1. Si substituting for Co at the Σ9 (221)[1-10] symmetric tilt grain boundary in fluorite CoSi2, 0.79 solute atoms/nm²: RPBE (remark: not checked against measurements) E_seg at the most stable site vs. the same site type in bulk CoSi2 (negative if bound) -0.21 eV